First-principles data

rev-vdW-DF2//r²SCAN+rVV10 run on α-cristobalite SiO2(101) with 4.9 single silanols per nm², reaction Ga-O-H* + SiH(NMe2)3 → Ga-O-SiH(NMe2)2* + HNMe2 (next cycle's ligand exchange; following O-H* + GaMe3 → O-GaMe2* + CH4 and then O-GaMe2* + H2O → O-GaMe(OH)* + CH4 and then O-GaMe(OH)* + H2O → O-Ga(OH)2* + CH4; the grafted Ga is bonded to one O and one OH of the surface), 1.63 nm² cell (remark: not checked against measurements; includes a rearrangement after desorption; the by-product is still bonded; the starting surface has a lower form) finished: energy of desorption of the volatile reaction product = -0.27 eV